Calculated properties

## polar orthorhombic (Pca21) HfO2 with Y on 12.5% of the cation sites and compensating vacancies on 3.12% of the O sites, (001) film at 0% biaxial strain, one quasi-random Hf28Y4O62 cell, single domain, axis 1 the long one and 3 along the polarization as counted from fluorite
r2SCAN+rVV10 results
clamped-ion piezoelectric constant e33: 0.50 C/m²
internal-strain part of the piezoelectric constant e33: -1.29 C/m²
clamped-ion elastic constant C33: 433 GPa

## vacancy-compensated Sr-doped Pca2₁ HfO2 (Sr on 6.25% of cation sites, vacancies on 3.12% of O sites) with the dopants filling adjacent cation planes normal to b in turn, cell and ions relaxed to zero stress, Hf30Sr2O62 cell, single-domain state, 1 along the long axis, 3 along P measured from the fluorite phase
r2SCAN+rVV10 results
clamped-ion piezoelectric constant e33: 0.53 C/m²
internal-strain part of the piezoelectric constant e33: -1.72 C/m²
clamped-ion elastic constant C33: 433 GPa